Calculated properties

Calculations on CaYbC$_{2}$Br (space group P$\bar{1}$) with r²SCAN yield a nearest neighbours (C–C) of 1.29 Å, a nearest neighbours (Yb–C) of 2.32 Å, a nearest neighbours (Ca–C) of 2.39 Å and a nearest neighbours (Ca–Br) of 3.02 Å.